Relaxed structures from a DFT study of an O vacancy near the interface of ZrO2/SiO2 on Si(001)

They can include metastable forms and reference structures, such as a clean host or a free molecule. Learned potentials proposed many of the starting structures, and made any amorphous part.

A periodic cell (H8O259Si244Zr66, charge +1, net moment 1 μB), relaxed in HSE06:
577
Lattice="10.8885 10.8885 0 -10.8885 10.8885 0 1.0815 -0.3679 38.1182" pbc="T T T"
O -2.542 8.087 0.219
O -7.998 13.604 0.165
O 2.879 13.583 0.178
Si -1.401 9.241 0.295
Si -6.836 14.741 0.305
Si 4.065 14.697 0.304
O -2.504 19.022 0.256
Si -1.362 20.181 0.312
Si 1.623 1.73 0.439
Si 2.014 7.024 0.37
Si 4.128 9.346 0.443
Si 2.052 17.935 0.404
Si -3.67 6.958 0.514
Si -6.749 9.389 0.463
Si 1.642 12.562 0.466
Si -1.682 3.565 0.648
Si -3.365 12.685 0.611
Si 7.546 12.671 0.615
Si -3.592 17.863 0.604
Si -1.668 14.44 0.678
Si 0.269 8.125 1.571
Si -8.031 10.944 1.649
Si 0.293 19.032 1.584
Si 3.041 5.452 1.736
Si -2.39 10.889 1.732
Si 2.872 10.9 1.665
Si 5.701 13.642 1.691
Si -5.192 13.679 1.691
Si 3.064 16.324 1.731
Si -2.563 5.374 1.825
Si -5.227 8.181 1.777
Si 5.667 8.178 1.781
Si 8.518 10.902 1.765
Si 0.132 2.756 1.884
Si 0.145 13.611 1.893
Si -2.505 16.259 1.883
Si -1.083 6.779 3.022
Si -9.32 9.532 3.034
Si 1.552 9.506 3.032
Si 4.306 12.24 3.015
Si -6.59 12.269 3.007
Si 1.584 4.152 3.098
Si -6.52 6.782 3.149
Si -3.83 9.56 3.076
Si 7.064 9.56 3.083
Si 1.597 15.026 3.092
Si -1.04 17.681 3.053
Si -1.07 1.292 3.232
Si -3.942 4.092 3.185
Si 4.364 6.785 3.15
Si -1.084 12.154 3.22
Si -3.934 14.989 3.2
Si -7.944 8.177 4.414
Si -2.46 8.153 4.399
Si 2.937 8.172 4.418
Si -5.234 10.909 4.409
Si 5.662 10.9 4.425
Si -7.937 13.622 4.409
Si 2.959 13.608 4.406
Si -2.452 19.043 4.407
Si -2.515 2.701 4.47
Si 0.233 5.478 4.469
Si -10.602 10.827 4.529
Si 0.277 10.814 4.524
Si -2.513 13.579 4.467
Si 0.263 16.359 4.48
Si -5.222 5.452 4.564
Si -5.224 16.347 4.568
Si -1.134 4.084 5.805
Si 4.274 4.072 5.835
Si -3.81 6.824 5.83
Si 1.589 6.831 5.811
Si -6.576 9.535 5.788
Si -1.131 9.481 5.828
Si 4.308 9.529 5.792
Si -3.883 12.24 5.811
Si 1.627 12.244 5.811
Si 7.009 12.243 5.814
Si -9.257 12.253 5.819
Si -1.129 14.967 5.799
Si 4.277 14.955 5.832
Si -3.808 17.715 5.833
Si 1.605 17.723 5.817
Si -1.125 20.379 5.829
Si -2.504 10.873 7.144
Si 8.388 10.878 7.148
Si 0.235 2.719 7.163
Si -2.476 5.44 7.195
Si 2.93 5.461 7.168
Si 0.228 8.145 7.197
Si -5.204 8.181 7.165
Si 5.684 8.181 7.169
Si -7.913 10.896 7.188
Si 2.972 10.894 7.188
Si -5.23 13.607 7.169
Si 0.236 13.603 7.159
Si 5.661 13.607 7.172
Si -2.473 16.325 7.19
Si 2.94 16.348 7.17
Si 0.232 19.035 7.194
Si -1.151 1.355 8.508
Si -3.869 4.074 8.529
Si 1.579 4.106 8.522
Si -6.569 6.802 8.522
Si 4.313 6.801 8.521
Si -9.296 9.521 8.527
Si -3.841 9.537 8.532
Si 1.59 9.52 8.527
Si 7.047 9.539 8.532
Si -1.152 12.24 8.503
Si -3.869 14.961 8.525
Si 1.581 14.993 8.517
Si -1.126 6.797 8.569
Si -6.554 12.258 8.554
Si 4.332 12.258 8.553
Si -1.125 17.686 8.563
Si 2.97 2.774 9.868
Si -5.22 5.438 9.894
Si 0.228 5.432 9.918
Si 5.666 5.436 9.89
Si -7.917 8.173 9.888
Si -2.504 8.168 9.91
Si 2.97 8.172 9.889
Si 8.385 8.168 9.907
Si -5.176 10.903 9.9
Si 0.187 10.859 9.858
Si 5.712 10.904 9.9
Si 11.077 10.86 9.859
Si -2.522 13.587 9.883
Si 8.367 13.589 9.887
Si 2.971 13.663 9.867
Si 0.229 16.321 9.913
Si 1.577 1.372 11.105
Si 1.577 12.26 11.102
Si -1.187 4.079 11.229
Si 1.601 6.813 11.248
Si 7.003 6.809 11.247
Si -6.517 9.527 11.229
Si 4.371 9.527 11.228
Si -1.188 14.967 11.223
Si 1.602 17.702 11.246
Si 4.332 4.098 11.301
Si -3.884 6.81 11.252
Si -1.166 9.532 11.295
Si 9.722 9.531 11.293
Si -3.846 12.24 11.317
Si 7.042 12.24 11.317
Si 4.332 14.987 11.301
Si -7.905 10.967 12.434
Si 2.983 10.967 12.431
Si 0.187 2.647 12.465
Si 0.186 13.535 12.46
Si -2.535 5.458 12.607
Si 2.979 5.509 12.637
Si 0.234 8.165 12.608
Si -2.536 16.346 12.601
Si 2.979 16.398 12.636
Si 0.234 19.053 12.606
Si -5.193 8.173 12.665
Si 5.695 8.172 12.662
Si -2.544 10.843 12.728
Si 8.345 10.842 12.726
Si -5.198 13.611 12.688
Si 5.691 13.612 12.689
Si 1.542 4.038 13.738
Si 1.54 14.927 13.734
Si -9.209 9.598 13.772
Si 1.68 9.6 13.77
Si -1.146 6.814 13.964
Si -6.598 12.2 13.962
Si -1.093 12.208 13.956
Si 4.29 12.199 13.96
Si 9.795 12.207 13.959
Si -1.148 17.701 13.959
Si -6.626 6.918 14.081
Si 4.264 6.917 14.081
Si -3.865 15.009 14.052
Si 7.023 15.009 14.056
Si -3.873 9.474 14.181
Si 7.014 9.473 14.178
Si 2.628 2.515 15.101
Si 0.054 5.174 15.098
Si 2.628 13.404 15.096
Si 0.054 16.063 15.093
Si 0.571 0.18 15.188
Si -2.156 2.965 15.22
Si -7.599 8.775 15.25
Si 3.288 8.773 15.248
Si 0.572 11.07 15.185
Si -2.155 13.855 15.217
Si -5.025 5.765 15.348
Si 5.865 5.763 15.347
Si -5.779 10.398 15.261
Si 5.108 10.397 15.259
Si -2.639 7.843 15.501
Si 8.249 7.842 15.495
O 1.573 1.387 15.631
O 1.574 12.278 15.632
O -1.039 4.078 15.701
O -1.038 14.968 15.699
O -3.815 6.76 15.803
O 7.073 6.759 15.803
H 0.836 5.793 16.19
H 0.837 16.685 16.183
O 3.038 3.325 16.449
O 3.04 14.22 16.44
O 0.325 10.247 16.586
O -2.718 13.098 16.553
O 8.172 13.096 16.557
O 0.327 21.138 16.591
O 2.503 8.656 16.718
H -5.498 10.822 16.662
H 5.391 10.822 16.66
O 2.507 19.549 16.722
O 5.137 5.394 16.759
O 5.133 16.293 16.761
O -1.978 8.105 16.993
O -1.973 18.995 16.984
Si 1.295 9.367 17.558
Si 1.298 20.257 17.563
Si 2.577 3.395 17.995
O -0.85 5.94 18.044
Si -3.023 13.619 18.05
Si 2.579 14.286 17.985
O -4.418 14.433 17.971
O 6.473 14.444 17.963
O -0.85 16.828 18.035
O 1.065 4.008 18.134
Si 7.864 13.623 18.051
O 1.065 14.896 18.125
Si 5.31 4.648 18.169
Si -1.096 7.529 18.236
Si 5.309 15.541 18.167
Si -1.095 18.417 18.229
O 0.343 8.264 18.258
O 0.345 19.15 18.256
O -1.669 3.503 18.537
O -1.669 14.392 18.533
O -8.251 12.807 18.623
O 2.642 12.806 18.606
O 3.821 4.213 18.668
Si -0.392 4.519 18.688
O -8.919 10.27 18.729
O 1.968 10.271 18.721
O 3.82 15.102 18.664
Si -0.391 15.408 18.679
O -3.394 12.403 19.022
O 7.482 12.413 19.027
O -4.973 5.577 19.355
O 5.921 5.575 19.352
Si 2.043 11.659 19.547
Si -8.846 11.655 19.563
O -1.862 7.772 19.678
O -1.865 18.661 19.667
O 0.538 12.146 19.935
O 0.537 1.247 19.953
O -4.252 10.117 20.039
O 6.626 10.124 20.041
O -0.194 4.752 20.269
Si -3.364 11.463 20.317
Si 7.516 11.468 20.318
O -0.189 15.643 20.26
O 9.097 11.145 20.545
O -1.782 11.146 20.55
Si -4.55 5.208 20.872
O -7.976 11.492 20.914
O 2.914 11.497 20.898
Si -4.545 16.099 20.87
Si -0.517 1.031 21.131
Si -0.504 11.927 21.122
O -3.101 4.575 21.17
O -3.096 15.463 21.167
Si -1.714 8.009 21.277
Zr -4.938 8.827 21.343
Zr 5.954 8.83 21.349
Si -1.705 18.901 21.265
O -5.635 15.067 21.516
O 5.254 15.057 21.516
O -4.581 6.672 21.584
O 6.32 6.678 21.578
O -0.562 8.977 21.689
O -3.847 12.132 21.7
O 7.042 12.137 21.705
O -0.54 19.858 21.664
O 3.228 5.785 21.765
O 3.234 16.668 21.768
Zr -1.197 4.481 21.876
O -0.87 13.313 21.949
Zr -1.19 15.375 21.867
O -0.88 2.419 21.954
O -6.772 8.254 22.011
O 4.116 8.26 21.977
O -1.591 6.606 22.137
O -3.076 8.577 22.067
O 7.828 8.583 22.063
O -1.584 17.498 22.127
O 2.821 3.18 22.243
O 1.523 7.711 22.246
O 2.816 14.066 22.235
Si 3.867 4.392 22.281
Si 3.868 15.272 22.281
O 1.524 18.587 22.255
O 0.146 0.298 22.421
O 0.182 11.2 22.403
Si 2.991 7.21 22.469
Si 2.99 18.085 22.485
O -5.517 10.29 22.644
O 5.377 10.292 22.653
Zr -7.784 11.946 22.825
Zr 3.097 11.944 22.809
O 0.355 4.813 23.236
Zr 0.667 9.252 23.205
O 0.365 15.713 23.229
Zr 0.667 20.131 23.205
Zr -3.351 6.64 23.395
O -8.331 9.982 23.367
O 2.569 9.985 23.366
Zr -3.338 17.539 23.385
Zr -4.336 11.771 23.591
Zr 6.553 11.778 23.595
O -6.035 12.847 23.658
O 4.841 12.836 23.659
O 1.572 1.845 23.819
O 1.581 12.733 23.831
O 3.831 4.613 23.937
O 3.833 15.486 23.939
O -4.449 15.929 23.939
Zr -0.485 1.57 24.036
O -2.072 4.895 24.024
O -4.458 5.031 23.96
Zr -0.479 12.462 24.029
O -2.064 15.788 24.017
O 3.316 7.231 24.137
O 5.861 7.634 24.145
O -2.504 12.914 24.083
O 8.384 12.916 24.099
O -5.039 7.619 24.161
Zr -6.474 9.213 24.209
Zr 4.415 9.226 24.219
Zr 1.821 14.742 24.248
O 3.306 18.095 24.151
Zr 1.821 3.856 24.251
Zr -0.505 6.051 24.819
O 0.534 7.859 24.769
O 10.606 10.649 24.849
O -0.283 10.651 24.823
Zr -0.497 16.934 24.817
O 0.541 18.742 24.776
O -2.214 7.463 24.866
O -2.196 18.353 24.862
O -4.69 10.183 24.971
O 6.204 10.19 24.98
Zr 5.008 5.959 25.096
Zr -3.403 14.533 25.125
Zr 4.994 16.837 25.115
O -7.199 11.231 25.175
O 3.68 11.226 25.199
Zr 7.484 14.535 25.155
O 0.081 13.988 25.347
O 0.079 3.084 25.36
O 1.337 5.508 25.551
O -4.339 12.598 25.614
O 6.543 12.604 25.617
O 1.339 16.389 25.558
Zr -6.381 13.109 25.806
Zr 4.498 13.105 25.799
O 2.683 3.038 25.989
O 2.68 13.94 26
Zr 2.106 7.344 26.115
O -7.224 8.781 26.115
O 3.682 8.788 26.132
O -5.323 14.928 26.063
O 5.554 14.923 26.083
Zr 2.099 18.218 26.134
O -4.235 6.296 26.469
O 6.676 6.298 26.46
O 3.719 6.056 26.621
O -2.319 9.793 26.612
O 8.577 9.79 26.624
O -1.159 6.019 26.697
O -1.139 16.92 26.706
O 3.708 16.947 26.657
Zr -4.104 10.691 26.842
Zr -2.629 7.61 26.869
Zr 8.28 7.605 26.863
Zr -0.398 10.45 26.888
Zr 10.494 10.443 26.896
Zr 6.784 10.688 26.85
O 1.439 0.793 26.988
O 1.252 9.159 26.987
Zr -7.878 10.489 27.004
Zr 2.996 10.49 27.024
O 1.441 11.703 26.997
O -2.924 14.663 27.028
O 1.25 20.029 27.007
O -2.934 3.773 27.063
O -0.988 12.381 27.141
O 9.905 12.361 27.193
Zr 0.91 13.646 27.25
Zr 0.912 2.739 27.253
O -6.216 11.813 27.456
O 4.687 11.818 27.459
O -4.439 8.878 27.684
O 6.478 8.857 27.685
Zr -4.415 15.808 28.013
Zr 6.466 15.832 28.035
O -0.952 7.969 28.109
O -0.933 18.858 28.132
O 1.857 6.902 28.166
O 1.8 17.741 28.209
O -0.52 3.941 28.33
O 7.242 12.045 28.302
O -3.671 12.056 28.303
O -0.534 14.85 28.326
O 2.227 3.784 28.433
Zr -2.033 13.4 28.51
Zr 8.865 13.409 28.549
O 2.22 14.664 28.465
Zr 3.323 5.501 28.609
O -6.006 14.584 28.612
O 4.874 14.605 28.642
Zr 3.326 16.37 28.648
O -2.903 6.213 28.682
O -2.874 17.089 28.692
Zr -0.972 5.896 28.862
Zr -0.949 16.803 28.869
O -5.728 6.433 28.993
O 5.183 6.419 28.967
O -8.074 9.668 28.967
O 2.751 9.7 29.012
O 10.626 10.34 29.04
O -0.306 10.369 28.978
Zr 0.78 8.537 29.105
Zr 0.834 19.438 29.106
Zr 5.574 12.784 29.329
Zr -5.334 12.78 29.36
O 0.883 1.882 29.514
Zr 5.761 8.339 29.503
Zr -5.164 8.383 29.519
O 0.847 12.799 29.534
O -3.606 14.379 29.546
O 7.258 14.33 29.577
O -5.544 10.531 29.824
O 5.385 10.491 29.782
O 3.697 12.404 30.028
O -7.211 12.421 30.051
O 0.097 6.976 30.237
Zr 2.311 3.017 30.344
O 0.033 17.977 30.347
O 9.242 12.744 30.446
O -1.693 12.753 30.41
Zr 2.311 13.854 30.364
O 2.781 5.177 30.477
O 2.812 16.033 30.537
O -3.572 8.302 30.551
O 7.356 8.298 30.602
Zr -7.367 10.378 30.668
Zr 3.586 10.37 30.652
Zr -0.047 11.378 30.728
Zr 10.867 11.397 30.732
O -1.442 4.626 30.912
O 4.429 8.478 31.028
O 0.823 9.397 31.008
O -1.283 15.489 30.982
O 1.099 20.269 31.023
O -6.5 8.511 31.068
O 5.853 13.303 31.422
O -5.069 13.466 31.42
Zr -2.965 14.109 31.529
Zr 7.882 14.085 31.583
O 1.907 0.883 31.81
O 0.963 3.713 31.77
O 1.889 11.78 31.768
O 1.118 14.564 31.926
Si -0.403 4.505 32.124
Si -3.243 8.454 32.122
O 3.487 3.529 32.178
Si 7.43 8.377 32.185
O 3.569 14.289 32.2
Si -0.252 15.374 32.205
O -3.847 4.894 32.281
Zr 0.187 7.955 32.324
O 9.767 10.742 32.33
O -3.674 15.84 32.305
Zr 0.514 18.762 32.298
O -1.809 7.859 32.389
O -1.074 10.951 32.415
O 2.224 7.313 32.451
O 2.443 18.156 32.481
Zr 2.329 5.294 32.56
O -3.505 9.977 32.577
O 7.339 9.859 32.721
Si 4.828 13.427 32.684
Si -6.109 13.614 32.679
Zr 2.611 16.067 32.66
O -2.301 18.209 32.697
O 0.207 5.85 32.76
O 3.095 9.811 32.772
O 7.842 12.511 32.798
O -3.065 12.626 32.804
O 0.391 16.744 32.771
O -4.435 7.595 32.928
O -7.638 9.898 32.91
O 6.241 7.412 32.95
O 4.204 11.961 33.015
Zr 4.012 7.94 33.098
Zr -6.708 8.036 33.146
Si 8.402 11.054 33.136
Si -2.509 11.153 33.125
Si 2.686 11.331 33.132
O -6.678 12.132 33.061
O 4.729 16.834 33.119
Si 7.427 6.204 33.222
Si -8.142 11.423 33.18
O -1.138 3.576 33.269
Si -4.513 5.93 33.283
O -1.011 14.536 33.389
O 5.446 14.108 34.03
O -5.515 14.314 34.024
O 0.217 8.792 34.117
O 0.186 19.628 34.051
O 1.926 0.799 34.511
O 2.483 5.193 34.524
O 1.94 11.588 34.505
O 2.485 16.151 34.609
O -3.69 5.869 34.686
O -2.598 11.032 34.749
O -3.278 16.713 34.748
O 8.386 10.939 34.762
Si -0.893 3.439 34.928
O 3.558 7.497 34.962
Si -0.765 14.318 35.021
O 3.593 18.518 34.991
O 0.633 2.897 35.275
O 0.722 13.691 35.341
O 3.495 2.555 35.536
O -1.258 4.906 35.479
O -1.603 7.451 35.455
Si -0.12 8.147 35.548
O 3.544 13.308 35.531
O 8.814 13.388 35.457
O -2.028 13.457 35.505
Si -5.775 13.752 35.546
Si 1.972 1.969 35.649
Si 2.492 6.414 35.585
Si 5.16 13.59 35.569
Si 2.577 17.398 35.633
O -1.46 18.358 35.599
Si -0.031 19.124 35.578
Si -2.397 6.061 35.674
O 6.264 12.381 35.691
O -4.645 12.561 35.656
Si 2.023 12.723 35.671
O -0.953 15.79 35.665
O 1.006 7.014 35.792
Si 7.881 12.1 35.773
Si -3.045 12.21 35.764
Si -2.107 16.916 35.858
O 1.13 18.059 35.87
O -0.041 9.183 36.818
O 5.479 14.6 36.807
O -5.456 14.721 36.821
O 0 20.178 36.834
O 1.889 1.271 37.107
O 2.851 5.877 37.073
O 1.946 12.023 37.124
O 2.935 16.802 37.093
O -3.024 5.996 37.167
O -2.749 11.728 37.264
O 8.211 11.66 37.275
O -2.872 16.821 37.267
H -0.135 3.614 37.428
H -5.018 9.594 37.371
H 5.853 9.562 37.354
H -0.085 14.485 37.474
O -6.751 7.892 38.096
O 4.125 7.853 38.067
